DFT results

Formula  Space group  Case  Method  Size of cubic forces relative to harmonic forces in per cent for classical thermal motion  Percentage contribution of four-phonon processes to the scattering of heat-carrying phonons  Percentage of κ_lat carried by phonon coherences
Ca8P5Cl  I-4  at a temperature of 600 K  r2SCAN  23  21  40
Ba2MgB6O12  R-3  at 300 K  r2SCAN  13  16  11